Calculated properties

Compound & Space group & System & Theory & Carbon-13 contact hyperfine coupling [MHz] & ¹³C anisotropic hyperfine parameter b (A∥ = a + 2b) [MHz] & Local spin population from Voronoi analysis [electrons] \\
\hline
4H-SiC & P63mc & nearest-neighbor V_C–Ti_Si pair, 4H polytype, charge +1, spin 1/2, on the hexagonal site of C and the quasi-cubic site of Si, about Cs symmetry, nucleus: C with 4 Si at 1.87 to 1.93 Å, 2.87 Å from the atom with the most spin & PBEsol on HSE06 geometries & 29.3 & 5.84 & 0.061 \\